Simulation summary

When a neutral Bi vacancy (5-fold site) in Ba2GeBi5 [I4mm] (32-atom cell, from the pure elements) is calculated with r2SCAN, the formation enthalpy is 0.34 eV.
We ran r2SCAN on orthorhombic MoNb3Hf2N6 [Amm2] and found that its E_f is -1.29 eV atom⁻¹.
When the (11-20) trigonal HgAs2 surface [P-3m1] (7.4 Å thick film) is calculated with optB88-vdW, the E_vac − E_CBM is 3.85 eV.
We ran HSE06 on a neutral selenium-on-sulfur antisite (SeS) (site 2 of 5) in trigonal ordered ZnS0.625Se0.125Te0.25 [P3m1] (48-atom cell, μi = μi(pure element)) (remark: doubtful: it includes the strain energy of another functional's geometry) and found that its formation enthalpy is 0.21 eV.
We ran AK13 on oxygen-site nitrogen (NO) (2-fold site) in monoclinic CaP2O4H4 [C2/c] (substitution level 1/16) and found that its net μ_spin per cell is 1 μB and its highest spin moment of any atom is 0.577 μB.
We ran HSEsol on the (110) surface of LaNiBi [F-43m] (7.0 Å film) and found that its calculated Eg^dir is 0.246 eV.
We ran PBE0 on trigonal ordered Sn0.5Ge0.5Se [P3m1] and found that its calculated widest DOS gap near the Fermi level EF is 1.027 eV and its calculated HOMO-LUMO gap is 1.027 eV.
We ran TM on Re4Al11 [P-1] and found that its density of states N(E) averaged over approximately EF ± 0.4 eV is 0.220 states/eV per atom.
We ran HISS on the (100) tetragonal SnNbY surface [P4/nmm] (8.3 Å thick film) (remark: doubtful: it includes the strain energy of another functional's geometry) and found that its surface energy γ is 1.59 J/m^2.
When orthorhombic BaVS3 (barium vanadium trisulfide) [C2221] is calculated with PBEsol+DMFT, the largest long-lived d-shell local moment in the paramagnetic state is 0.780 μB, the largest equal-time local magnetic moment of any d shell is 1.839 μB and the effective mass enhancement is 1.723.
When Li3Ta3O8N [P1] (far pair) is calculated with HSE06 (remark: doubtful: the reference from which the result counts may be unsound), the pairwise interaction energy ΔE_int (positive = repulsive) is -0.266 eV.
When Ti3Pd2PtIn3 [P-62m] is calculated with HSE06, the magnetic moment per atom is 0.29 μB per atom.
We ran PET-OMat-S (machine-learned potential) on tetragonal Bi2Sr4S [I4/mmm] and found that its volume is 38.6 Å³/atom.
We ran r2SCAN on silver-site lithium (LiAg) in triclinic Ag2Au10La [P-1] (substitution level 1/4) and found that its density of states N(E) averaged over approximately EF ± 0.4 eV is 0.279 states/eV per atom.
We ran PBEsol on antimony-site tin (SnSb) in hexagonal ordered TiP0.5Sb0.5 [P63/mmc] (substitution level 1/8) and found that its substitutional energy is 0.71 eV.
When Tl2ZrBr6 [C2/m] is calculated with LDA (remark: without LO-TO splitting), the highest phonon wavenumber at q = 0 (without LO–TO splitting) is 231 cm-1.
When zinc-site gallium (GaZn) (site 2 of 2) in monoclinic ordered Hg0.5Zn0.5Te [P2] (substitution level 1/6) is calculated with SG4 (remark: doubtful: it includes the strain energy of another functional's geometry), the substitutional energy is 0.73 eV.
When the (11-20) rhombohedral BiYLaTe surface [R3m] (9.0 Å thick film) is calculated with SCAN+rVV10, the density of states N(E) averaged over approximately EF ± 0.2 eV is 0.575 states/eV per atom.
When triclinic AgRb2AsS4 [P-1] is calculated with r2SCAN, the cell parameter a is 6.790 Å, the b lattice parameter is 7.038 Å and the c is 11.09 Å.
When tin-site titanium (TiSn) in cassiterite (tin(IV) oxide) (substitution level 1/8) is calculated with HSE06, the cell parameter a is 4.734 Å, the c is 3.161 Å, the doped-site bond distance d_avg, averaged over the 6 nearest neighbours is 1.978 Å and the change in average atomic volume is -1.761 %.
When the (100) tetragonal Ir2Zr2La surface [I4/mmm] (9.0 Å thick film) is calculated with PBEsol, the vacuum work function is 3.64 eV.
When silicon-site gallium (GaSi) (3-fold site) in orthorhombic PtZrSi2 [Cmcm] (substitution level 1/36) is calculated with r2SCAN, the cell parameter a is 3.771 Å, the b lattice parameter is 17.88 Å, the c is 3.906 Å, the doped-site bond distance d_avg, averaged over the 3 nearest neighbours is 2.379 Å and the change in average atomic volume is 0.211 %.
When Sc6Ru5Ge [Immm] is calculated with r2SCAN, the density of states N(E) averaged over approximately EF ± 0.4 eV is 0.409 states/eV per atom.
When germanium-site gallium (GaGe) in monoclinic NaGeSbO5 [C2/c] (substitution level 1/6) is calculated with r2SCANh, the calculated widest DOS gap near the Fermi level EF is 3.125 eV, the calculated HOMO-LUMO gap is 0.555 eV, the net μ_spin per cell is 1 μB and the highest spin moment of any atom is 0.295 μB.